## EuC$_{2}$ (I4/mmm, #139)
DFT-PBEsol results
largest single-site spin moment (m$_{max}$): 6.492 μB

## Rh$_{2}$CuAl$_{3}$ (Cmmm, #65)
r²SCAN-L results
electronic density of states near the Fermi level (within about 0.2 eV): 0.426 states/eV per atom

## GeTi$_{3}$C$_{3}$Sn (Amm2, #38)
PET-MAD-S 1.6 (machine-learned potential) results
remark: without LO-TO splitting
highest optical phonon frequency at Γ: 607 cm-1

## ZrAuGa (F$\bar{4}$3m, #216)
hybrid DFT (HSE06) results
formation enthalpy: -0.6 eV/atom